{"compound": "Sr3Fe2O4Cl2", "space_group": "I4/mmm", "system": "neutral Fe vacancy, 33-atom cell", "method": "r2SCAN meta-GGA", "mean outward shift of the defect site's first shell of neighbours [Å]": 0.220, "largest shift of a host atom [Å]": 0.243}
{"compound": "PdIrHf2", "space_group": "Cmcm", "method": "PET-OMat-S (machine-learned potential)", "lowest optical phonon at the zone centre (negative if imaginary) [cm⁻¹]": 56.20}
{"compound": "InGa3TeSe3", "space_group": "Cm", "system": "sheet, 2 layers", "method": "r²SCAN+D3(BJ)", "remark": "doubtful", "ionization potential [eV]": 5.5}
{"compound": "B2 AlIr", "space_group": "Pm-3m", "system": "substitutional Mo impurity at the Al site (Mo_Al), 1 of 16 replaced", "method": "r2SCAN meta-GGA", "lattice constant a [Å]": 3.007, "mean distance from the doped site to its 8 nearest neighbours [Å]": 2.649, "change in volume per atom [%]": 1.422}